Q: What does transition-state theory on rev-vdW-DF2//r²SCAN+rVV10 (no better than guessing on published processes) give for the initial uptake of tricarbonyl(trimethylenemethane)ruthenium after the inhibitor bis(dimethylamino)dimethylsilane (100 Pa; a layer with a one-molecule gap in each cell wherever it stays) on bare TiN(100) versus amorphous Si3N4 with 4.3 NH2 and 4.3 NH per nm² (precursor at 10 Pa) (remark: this method missed its lab check on sticking probabilities; first steps on ideal surfaces, not a film's selectivity; one patch of a glass that a learned potential made; the limits are for a further step that takes 1 s or no time; the slab has a lower form; this approach missed its lab check on selectivity)?
A: The lower limit of log10 of the uptake rate on TiN(100) over that on Si3N4 (150 °C) is 3.8, the lower limit of log10 of the uptake rate on TiN(100) over that on Si3N4 (250 °C) is 0.6, the lower limit of log10 of the uptake rate on TiN(100) over that on Si3N4 (350 °C) is -1.6, the upper limit of log10 of the uptake rate on TiN(100) over that on Si3N4 (150 °C) is 13.7, the upper limit of log10 of the uptake rate on TiN(100) over that on Si3N4 (250 °C) is 12.0 and the upper limit of log10 of the uptake rate on TiN(100) over that on Si3N4 (350 °C) is 9.7.